First-principles data

Rb2LiI3Br6 (space group C2/m) | HSE06 | avg. NN distance at the Li site (14 neighbors) 4.109 Å